Simulation summary

Task: estimate the r²SCAN+rVV10 result for orthorhombic radium gadolinium copper telluride (RaGdCuTe3) (space group No. 63).
Answer: ⟨V_Bader⟩(Ra) 32.0 Å^3, ⟨V_Bader⟩(Gd) 18.4 Å^3, ⟨V_Bader⟩(Cu) 16.5 Å^3 and ⟨V_Bader⟩(Te) 42.2 Å^3

Task: estimate the r2SCAN meta-GGA result for monoclinic intermetallic PdPt5Zn6 (space group No. 10).
Answer: ⟨V_Bader⟩(Pd) 16.0 Å^3, ⟨V_Bader⟩(Pt) 18.4 Å^3 and ⟨V_Bader⟩(Zn) 10.2 Å^3

Q: What does r2SCAN meta-GGA give for Pt2Al3 (space group P-3m1)?
A: The ⟨V_Bader⟩(Pt) is 30.9 Å^3 and the ⟨V_Bader⟩(Al) is 6.0 Å^3.

Task: estimate the r2SCAN meta-GGA result for CrCoIr2 (space group Pmm2).
Answer: ⟨V_Bader⟩(Cr) 9.0 Å^3, ⟨V_Bader⟩(Co) 9.8 Å^3 and ⟨V_Bader⟩(Ir) 16.6 Å^3